Calculated properties

DFT (PBEsol) run on monoclinic Mg₂Y₃Au₂AgIn (#8), Cu-for-Au substitution (Cu(Au)), substitution level 1/6 finished: substitution energy E_sub = 1.48 eV
optB86b-vdW run on trigonal La₂PbI₂ (#164), isolated sheet, 2 ML finished: energy of cleavage = 0.23 J/m²
DFT (PBEsol) run on PtNi2Ag3O6 (C2/m) finished: density of states N(E) averaged over approximately E_F ± 0.4 eV = 0.338 states/eV per atom, spin polarization near E_F = 79.78 %, Hill-averaged shear modulus G_H = 36.84 GPa, modulus of elasticity (Hill average) = 102.6 GPa, largest single-site spin moment (m_max) = 1.122 Bohr magnetons, Poisson's ratio (Voigt–Reuss–Hill average) = 0.392
DFT (PBEsol) run on orthorhombic La₂NiGa₈ (#65), Zn-for-Ga substitution (Zn(Ga)) (site 2 of 3), substitution level 1/24 finished: length of lattice vector a = 6.105 Å, b-axis lattice constant = 6.110 Å, c-axis lattice parameter = 11.37 Å, doped-site bond distance d_avg, averaged over the 12 nearest neighbours = 3.088 Å, per-atom volume change ΔV/V_0 = -0.019 %
DFT-LDA run on CuInSiTe4 (I-4), Cd substituting for In, 1 in 5 finished: substitution energy E_sub = 0.39 eV
r2SCAN meta-GGA run on GaAl2N2As (P3m1), Zn substituting for Al (site 3 of 4), 1 in 16 (remark: doubtful) finished: substitution energy E_sub = 0.83 eV
r2SCAN+D3(BJ) run on monoclinic NbV₇B₈ (#5) (remark: doubtful: it includes the strain energy of another functional's geometry) finished: E_f = -0.89 eV/atom
DFT (PBEsol) run on hexagonal La₂AgSi₃(112̄0) surface (#187), 4.2 Å thin film finished: calculated band gap E_g = 0.00 eV
DFT (PBEsol) run on tetragonal Co₂NiCu₂(110) surface (#107), 6.9 Å thin film finished: specific surface energy = 2.40 J/m²
r2SCAN+rVV10 run on hexagonal Ti₄SnPN₂ (#187), Zr-for-Ti substitution (Zr(Ti)) (site 2 of 2), substitution level 1/16 finished: density of states N(E) averaged over approximately E_F ± 0.4 eV = 0.500 states/eV per atom
r2SCAN meta-GGA run on triclinic SrMg₅SeS₅ (#1) finished: volume = 19.7 A^3/atom
HSEsol run on tetragonal Ni₆SnTeSe(100) surface (#107), 3.7 Å thin film finished: electron work function = 4.61 eV
HSE06 hybrid DFT run on cubic Ta₂WMn(110) surface (#225), 6.6 Å thin film (remark: doubtful: it includes the strain energy of another functional's geometry) finished: specific surface energy = 2.30 J/m²
SevenNet-0 (machine-learned potential) run on orthorhombic Fe₆CoNi₅Pt₂ (#38) finished: E_f = -0.01 eV/atom
optPBE-vdW run on tetragonal VNbW₂O₁₀ (#99), neutral O monovacancy (v(O)) (next to 1 V and 1 W), simulation box of 28 atoms (remark: doubtful: the moment doesn't fit the electron count, so bands are partly filled on this k-mesh) finished: net μ_spin per cell = 2.629 Bohr magnetons, largest single-site spin moment (m_max) = 2.010 Bohr magnetons
DFT (PBEsol) run on D019 WIr₃, Sc-for-Ir substitution (Sc(Ir)), substitution level 1/18 finished: density of states N(E) averaged over approximately E_F ± 0.4 eV = 0.607 states/eV per atom
PET-OMat-S (machine-learned potential) run on monoclinic HfTa₅C₅ (#12), neutral interstitial N atom (Nᵢ), 33-atom supercell, referenced to the pure elements finished: E_f = -1.54 eV
MACE-MPA-0 (machine-learned potential) run on orthorhombic Pd₃Sb₂ (#72) finished: lowest Γ-point phonon frequency excluding acoustic modes (imaginary reported as negative) = 58.07 cm-1
HSE06 hybrid DFT run on tetragonal RuPt₂CuAl₈ (#89) (remark: doubtful: the cells may differ in a second way, such as a distortion that only some of them made, so their differences needn't come from the stated change) finished: density of states N(E) averaged over approximately E_F ± 0.4 eV = 0.361 states/eV per atom
r2SCAN meta-GGA run on tetragonal MgPt₂Al(110) surface (#123), 6.1 Å thin film finished: specific surface energy = 1.61 J/m²
DFT (PBEsol) run on monoclinic Y₃NiTe (#11) finished: density of states N(E) averaged over approximately E_F ± 0.4 eV = 0.904 states/eV per atom
r2SCAN+SOC run on hexagonal Zr₃TiWSi₃ (#188), Sc-for-Zr substitution (Sc(Zr)), substitution level 1/12 finished: density of states N(E) averaged over approximately E_F ± 0.4 eV = 0.518 states/eV per atom
r2SCAN meta-GGA run on BaPbZr2O6 (Cm), neutral Cu interstitial, 30-atom cell, from the pure elements finished: E_f = 2.95 eV
vdW-DF-cx run on tetragonal ordered AlTe₀.₅S₀.₅ (#123) finished: volume = 21.8 A^3/atom
r2SCAN meta-GGA run on rhombohedral Ba₂NiCu (#160) finished: density of states N(E) averaged over approximately E_F ± 0.4 eV = 0.815 states/eV per atom
MS0 run on SrNi4Ga2 (I4/mcm) finished: density of states N(E) averaged over approximately E_F ± 0.4 eV = 0.786 states/eV per atom
HSE06 hybrid DFT run on monoclinic Ag₂AlTe₃ (#9), Sb-for-Te substitution (Sb(Te)) (site 3 of 3), substitution level 1/18 (remark: doubtful: it includes the strain energy of another functional's geometry) finished: substitution energy E_sub = -0.15 eV
HSE06 hybrid DFT run on orthorhombic Ti₂Pd₃(110) surface (#63), 8.9 Å thin film finished: electron work function = 3.94 eV
r2SCAN meta-GGA run on monoclinic ordered Cd₀.₁₂₅Zn₀.₈₇₅S₀.₇₅Te₀.₂₅ (#8), Bi-for-Te substitution (Bi(Te)) (next to 1 Cd and 3 Zn), substitution level 1/4 finished: calculated E_gap (HOMO-LUMO) = 0.000 eV
DFT (PBEsol) run on YPd4Sb2 (P42/mnm), (001) surface, 6.5 Å film finished: density of states N(E) averaged over approximately E_F ± 0.2 eV = 0.519 states/eV per atom
DFT (PBEsol) run on hexagonal Ni₇Ge (#187) finished: net μ_spin per cell = 4.943 Bohr magnetons, largest single-site spin moment (m_max) = 0.563 Bohr magnetons
r2SCAN meta-GGA run on γ-TiAl (P4/mmm), Fe substituting for Al, 1 in 16 (remark: doubtful: a missing or small moment may come from starting with too little spin, or none) finished: substitution energy E_sub = 1.32 eV